{"compound": "In2Mg2S3Te2", "space_group": "#164", "method": "r2SCAN+D3(BJ)", "mh* (harmonic average over directions) [m_e]": 0.300}